{"compound": "Ag1 Au1 Pt1 Zn1", "space_group": "P4mm, #99", "method": "r2SCAN", "density of states within about 0.2 eV of the Fermi energy [states/eV per atom]": 0.254, "Fermi-surface average of vF [10⁵ m/s]": 10.68}
{"compound": "Zr3CoAl3Sn2", "space_group": "P-62m", "system": "(10-10) surface, 18.1 Å film", "method": "r2SCAN+rVV10", "density of states within about 0.2 eV of the Fermi energy [states/eV per atom]": 0.389, "near-EF spin polarization [%]": 6.84, "largest on-site spin moment [μB]": 1.078}
{"compound": "(110)-oriented Ir4 Nb3 Zn1 surface", "space_group": "P4/mmm, #123", "system": "t_film = 4.0 Å", "method": "r2SCAN", "density of states within about 0.2 eV of the Fermi energy [states/eV per atom]": 0.736}
{"compound": "AlB2-type BaGa2", "method": "HSE06", "density of states within about 0.2 eV of the Fermi energy [states/eV per atom]": 0.462, "Fermi-surface average of vF [10⁵ m/s]": 4.088}
{"compound": "(110)-oriented Mg1 Sn2 surface", "space_group": "C2/m, #12", "system": "t_film = 12.3 Å", "method": "v2-sregTM", "density of states within about 0.2 eV of the Fermi energy [states/eV per atom]": 0.436}
{"compound": "(11-20)-oriented Mg1 Pd4 Sc2 Sn1 surface", "space_group": "R-3m, #166", "system": "t_film = 11.4 Å", "method": "HISS", "density of states within about 0.2 eV of the Fermi energy [states/eV per atom]": 0.346}
{"compound": "Ag3 Al7", "system": "film, in (110) orientation,, film thickness ~12 Å, {551}-oriented with respect to the parent cubic axes, Sn in place of the outermost Al", "method": "TM", "remark": "doubtful", "density of states within about 0.2 eV of the Fermi energy [states/eV per atom]": 0.341}
{"compound": "Ca1 Hg1 Sn1", "space_group": "P63mc, #186", "method": "MS-B86bl", "density of states within about 0.2 eV of the Fermi energy [states/eV per atom]": 0.147}
{"compound": "(010)-oriented Au1 Ni3 Sn3 surface", "space_group": "Cm, #8", "system": "t_film = 6.0 Å", "method": "r2SCAN", "density of states within about 0.2 eV of the Fermi energy [states/eV per atom]": 0.629}
{"compound": "Ba2LaAu", "space_group": "P4mm", "system": "(110) surface, 13.8 Å film", "method": "r2SCAN+rVV10", "density of states within about 0.2 eV of the Fermi energy [states/eV per atom]": 1.353}
{"compound": "Fe2Pt2Ni3", "space_group": "C2/m", "system": "(100) surface, 4.1 Å film", "method": "r2SCAN", "density of states within about 0.2 eV of the Fermi energy [states/eV per atom]": 0.947, "near-EF spin polarization [%]": -64.90, "largest on-site spin moment [μB]": 3.247}
{"compound": "ScHfAu4", "system": "(010) film, about 9 Å thick ({100} on the underlying tetragonal axes), with Pt for the outermost Au", "method": "PBEsol", "density of states within about 0.2 eV of the Fermi energy [states/eV per atom]": 0.646}
{"compound": "(100)-oriented La1 Mg1 Pd2 Zn1 surface", "space_group": "I-4m2, #119", "system": "t_film = 4.0 Å", "method": "PBEsol", "remark": "doubtful", "density of states within about 0.2 eV of the Fermi energy [states/eV per atom]": 0.540}
{"compound": "In1 Rh2 U2", "space_group": "P4/mbm, #127", "method": "HSE06", "density of states within about 0.2 eV of the Fermi energy [states/eV per atom]": 0.586, "near-EF spin polarization [%]": 23.14, "largest on-site spin moment [μB]": 1.887}
{"compound": "(010)-oriented Al5 Co1 Cu4 surface", "space_group": "C2/m, #12", "system": "t_film = 8.0 Å", "method": "HISS", "remark": "doubtful", "density of states within about 0.2 eV of the Fermi energy [states/eV per atom]": 0.295}
{"compound": "(11-20)-oriented Ni4 Sn2 Y1 Zn1 surface", "space_group": "R-3m, #166", "system": "t_film = 4.2 Å", "method": "r2SCAN", "density of states within about 0.2 eV of the Fermi energy [states/eV per atom]": 0.874}